Computed values

Formula & Space group & Theory & Average distance from Ge to its 10 nearest neighbors [Å] \\
\hline
PtPdV6Ge4 & Pm & r2SCAN & 2.642 \\
Fe2Co2SiGe & Pmn21 & r2SCAN & 2.501 \\